First-principles data

| formula | case | theory | remark | result |
|---|---|---|---|---|
| aqueous [Hf(C$_3$H$_2$O$_4$)(H$_2$O)$_6$]²⁺ ion | square antiprismatic, singlet, ligand bound by 2 carboxyl O; ligand, in any protonation state: malonate | B3LYP-D4/C-PCM with no outer waters | - | bond length r(O-H) at the H bearing the most positive charge 0.973 angstrom; ZPE 536.0 kJ/mol; CN of Hf 8 |
| wurtzite AlN alloyed with Be and Zr at 8.33% and 8.33% of the cation sites, respectively | zero stress, one Al$_{40}$Be$_4$Zr$_4$N$_{48}$ special quasirandom structure (SQS) | LDA | the same calculation in r2SCAN+rVV10 missed its lab check | high-frequency dielectric constant perpendicular to the c axis 4.96; ε$_∞$ parallel to c 5.26 |